Calculated properties

With rev-vdW-DF2//r2SCAN+rVV10, we obtain for trimethyl(pyrrolidino)silane adsorbed on Si0.5Ge0.5(100)-(2×1), with one H on each dimer atom (coverage 0.82 per nm², intact) (remark: not checked against measurements; one random arrangement of the alloy) an adsorption energy E_ads (negative = exothermic) of -0.53 eV.
Calculations on Ni2 Si2 Y1 (I4/mmm) with r2SCAN + Boltzmann transport (remark: this method missed its lab check) yield a ρa(673 K), phonon-limited of 46.7 μΩ-cm, an electrical resistivity due to phonon scattering at 673 K, current along c of 26.3 μΩ-cm and a direction-averaged phonon-limited resistivity at 673 K of 37.1 μΩ-cm.
With HSE06 hybrid DFT, we obtain for O at an interstitial site in amorphous In-Zn oxide (In:Zn = 2:1 at. ratio) (at a site where it rests at charge 0 as a peroxide ion, with O bonded to Zn at 2.08 Å, In at 2.18 Å, In at 2.44 Å, and O bonded to In at 2.26 Å, In at 2.27 Å) (remark: a learned potential made the glass; not checked against measurements, and a related check on crystals missed; a single hole may be bound too weakly; one site in one model; includes a lasting rearrangement of the glass) a correlation energy U including structural relaxation of -0.96 eV.
With RPBE, we obtain for Σ3 (55-7)/(-1-13)[1-10] ATGB in fcc Ir (remark: not checked against measurements) a work of separation of the interface of 3.65 J m⁻².
Calculations on the aqueous cleavage of the Si-H bond of Si(GeH3)2F-H (a cluster model of SiGe) by OH⁻ (3 further explicit waters, etchant at 1 mol/L, associative path) with LC-ωPBE-D3(BJ)/SMD//B3LYP-D4 (remark: this method missed its lab check) yield a maximum Gibbs energy rise from the reactants or any minimum to a later transition state at 25 °C of 56.5 kJ/mol and a base-10 logarithm of the per-bond Eyring rate in s⁻¹ at 25 °C and an etchant concentration of 1 mol L⁻¹ of 2.9.
Calculations on a Zn atom (bonded to 3 O; to 4 O without the defect; 3.97 Å from the defect) at interstitial H (charge -1; as a hydroxyl; nearest metals Ga at 2.3 Å, In at 2.4 Å, Ga at 2.4 Å, Ga at 2.6 Å and In at 3.0 Å) in amorphous-phase InGaZnO₄ with HSE06 on r2SCAN geometries (remark: such values missed their lab check; a learned potential made the glass; metals trap two of the electrons, and in HSE06 such forms are almost never as stable as charge +1; includes a lasting rearrangement of the glass) yield a ⁶⁷Zn quadrupole coupling constant (C_Q) of -48.4 MHz.
Calculations on Al12 Mo1 (Im-3) with r2SCAN+rVV10//rev-vdW-DF2 yield a heat of formation of -0.11 eV/atom.
With optB88-vdW//rev-vdW-DF2, we obtain for splitting of CCHCH₂CCCHCHC* into co-products CCHCH₂CC* and CHCHC* on the (0001) face of ruthenium (remark: the same calculation in rev-vdW-DF2 missed its lab check) an activation energy from the adsorbed reactant of 1.21 eV.
Calculations on the aqueous cleavage of the Ga-O bond of Ga(OH)2(H2O)-OGa(OH)2(H2O) (a cluster model of Ga2O3) by water (helped by NH3) (3 further explicit waters, etchant at 1 mol/L, hydrolysis) with PBE0-D3(BJ)/SMD//B3LYP-D4 (remark: this method missed its lab check; the change with temperature is unreliable; the metal has fewer neighbors than in many solids, so may react far more easily than its film; the metal may hold too few waters; ωB97M-V's barriers on metals are below measured ones; forms with a further bridge, which can be much lower, were left out) yield a base-10 logarithm of the per-bond Eyring rate in s⁻¹ at 80 °C and an etchant concentration of 1 mol L⁻¹ of 7.7.
Calculations on perovskite-structured BaTiO₃ ((001) film at -3% biaxial strain, space group P4mm, pseudocubic axes a ≤ b) with DFT-LDA (remark: the same calculation in PBEsol on the r2SCAN+rVV10 structure missed its lab check) yield an optical relative permittivity parallel to a of 6.35, a clamped-ion permittivity along the b axis of 6.35 and an ε∞ along c of 5.42.
With binary-encounter-Bethe (BEB) theory on Hartree-Fock orbitals with an ωB97M-V threshold, we obtain for gaseous ZnEt2(AsH3) (name: (arsine)diethylzinc) (remark: not checked against measurements) a total electron-impact ionization cross section at 10 eV of 0.353 Å², a total electron-impact ionization cross section at 12 eV of 1.07 Å², a total electron-impact ionization cross section at 15 eV of 3.08 Å², a total electron-impact ionization cross section at 20 eV of 7.61 Å², a total electron-impact ionization cross section at 30 eV of 13.8 Å² and a total electron-impact ionization cross section at 50 eV of 18.6 Å².
Calculations on the reaction N-H* + ZrCl4 → N-ZrCl3* + HCl (first ligand exchange) on β-Si₃N₄(0001) with mixed NH₂ (6.0 per nm²) and NH (6.0 per nm²) termination (1.50 nm² cell) with RPBE//r2SCAN+rVV10 (remark: not checked against measurements) yield an energy of reaction between isolated reactants and isolated products of 0.83 eV, a reaction energy from separated reactants to separated products, best site found of 0.57 eV, a product-complex energy relative to the separated reactants (products adsorbed, not yet desorbed) of 0.87 eV and a desorption energy of the gas-phase product of -0.04 eV.
Calculations on the reaction N-H* + MoO2Cl2 → N-MoO2Cl* + HCl (first ligand exchange) on GaN(10-10), with one NH2 on each top Ga and one H on each top N (0.99 nm² cell) with RPBE//r2SCAN+rVV10 (remark: r2SCAN+rVV10 missed its lab check on barriers; a higher saddle may lie on the way) yield a transition-state energy relative to the adsorbed state of 0.51 eV, a transition state energy with respect to the isolated reactants of 0.29 eV, an Eb,rev referenced to the adsorbed products of 0.61 eV and a ΔE‡_overall, largest rise from any state to a subsequent one, desorption step included of 0.93 eV.
With r2SCAN ΔSCF on r2SCAN+rVV10 geometries, we obtain for a surface Si atom (bonded to 4 Ni and Si, and to O of the adsorbate; 0.1 Å above the adsorbate-free surface's top heavy atom) beside intact adsorbed O2 on bare NiSi(010), in the setting Pnma, whose b is the shortest axis (coverage 0.89 per nm²) (remark: its lab check passed, but had no case like this; the thin slab distorts; the surface is metastable, as it has a lower form; at best metastable, as a reacted form is lower) a Si 2p3/2 core-level binding energy (CLBE, Fermi-level reference, aligned to one measured peak) of 99.68 eV, a Si 2p3/2 binding energy shift relative to the substrate peak of 0.12 eV, a Si 2p3/2 core-level shift excluding final-state screening, relative to the same line of the substrate of -0.07 eV and a final-state contribution to the Si 2p3/2 core-level shift relative to the substrate peak of 0.19 eV.
Calculations on Al replacing Si in sinoite (Si₂N₂O) (charge 0, spin 1/2, about C1 symmetry, nucleus: N with 3 Si at 1.71 to 1.73 Å, 2.77 Å from the atom with the most spin) with r2SCAN on HSE06 geometries yield a quadrupolar coupling constant CQ for nitrogen-14 of -1.71 MHz and a site spin magnetisation (Voronoi-cell integration) of 0.048 electrons.
Calculations on one Zn atom on free-standing nanoporous graphene with a pore made by removing one carbon hexagon, its 6 rim atoms replaced by N (where it lands, in a periodic sheet of 66 atoms) with r2SCAN+rVV10 yield a work function on the side with the atom of 4.06 eV.
With rev-vdW-DF2, we obtain for AlClI₂ on Al/Co-terminated CoAl(110) (remark: this method missed its lab check; an adsorbate has partly split; some starts fell apart, so it may be short-lived) an E_ads (negative if bound) of -3.53 eV and an E_f (vs. Al(s), HCl(g), HI(g), H₂(g)) of -6.33 eV.
With TASK, we obtain for C on Si's site with added H near the interface of HfO2/SiO2 on Si0.75Ge0.25(001) strained to Si (3.1 Å into the Si0.75Ge0.25 from interface 1, the upper (001) face of Si0.75Ge0.25 against SiO2) (remark: one site in one model; the same calculation in HSE06 missed its lab check) an ε(0/-1) − E_VBM, Si₀.₇₅Ge₀.₂₅ of 0.57 eV.
With DFT (PBEsol), we obtain for As replacing Si at the (112)[1-10] STGB in C11b WSi₂ (one solute atom per 0.82 nm²) (remark: not checked against measurements; the solute relaxes over 1 Å off that site) a solute segregation energy to the energetically preferred site from a substitutional site in bulk WSi₂ (negative if bound) of -0.75 eV.
With rev-vdW-DF2, we obtain for a 6-atom Ir cluster on α-cristobalite SiO₂(101) at 4.9 Cl nm⁻² (lowest form found, unreacted with the surface) (remark: the same calculation in r2SCAN+rVV10 missed its lab check; rests on an intact structure that is metastable against reacting with the surface) an island binding energy per atom with respect to well-separated adatoms (> 0 if bound) of 2.70 eV, an E/atom above the bulk metal of 3.25 eV, an Eb = (E_slab + n E_atom − E_cluster/slab)/n of 4.46 eV and a binding energy relative to separate adsorbed clusters of 3 and 3 atoms (positive if bound) of 5.58 eV.
Calculations on N on Si's site with added H near the interface of pseudomorphic Si0.75Ge0.25 on Si(001) (3.7 Å into the Si from interface 1) with HISS (remark: one site in one model; not checked against measurements) yield an energy required to remove the H atom to a free neutral atom at fixed defect charge 0 of 3.01 eV, an energy released on binding a free H atom when EF lies at the top of the Si₀.₇₅Ge₀.₂₅ valence band of 2.82 eV, a binding energy with respect to free atomic hydrogen for a mid-gap Fermi level in Si₀.₇₅Ge₀.₂₅ (positive means favourable) of 3.01 eV and an Eb vs. free H atom (EF = Ec of Si₀.₇₅Ge₀.₂₅, > 0 if bound) of 2.75 eV.
With ωB97M-V//ωB97X-D3(BJ), we obtain for the gas-phase dissociative electron attachment e⁻ + Mo(EtCp)(CO)2(NO) → Mo(EtCp)(CO)2 + NO⁻ (remark: not checked against measurements) a thermodynamic threshold energy at 0 K of 2.98 eV.
Calculations on Mg and Ti co-doped wurtzite AlN (16.7% and 16.7% of cation sites, respectively) ((0001) film at 0% biaxial strain, one quasi-random Al32Mg8Ti8N48 cell) with DFT (PBEsol) (remark: the same calculation in r2SCAN+rVV10 missed its lab check) yield a kt² of 13.0 %.
Calculations on Ga on Hf's site in HfZrO4 (Pc) (net spin 2 μB at charge +1 and 1 μB at charge 0, in a metastable form at charge 0) with DD-r2SCAN (remark: the same atoms are lower as another defect; the host itself traps this carrier about as well) yield a (+/0) CTL above the VBM of 1.10 eV and a (+/0) CTL below the CBM of 5.23 eV.